Simulation summary

* amorphous Si34.7Ca2.2O46.1N17: r²SCAN+rVV10 (remark: a learned potential made the glass; the cells have voids; this method failed its lab check; its conductivities tend to be low) thermal conductivity at 300 K from Allen-Feldman theory 0.901 W/m·K, thermal diffusivity at 300 K 0.518 mm²/s
* amorphous Ta-Ti-Pb-O (cation ratio Ta:Ti:Pb = 50:35:15): r²SCAN+rVV10 (remark: a learned potential made the glass; this method failed its lab check; its conductivities tend to be low) thermal conductivity at 300 K from Allen-Feldman theory 0.684 W/m·K, thermal diffusivity at 300 K 0.302 mm²/s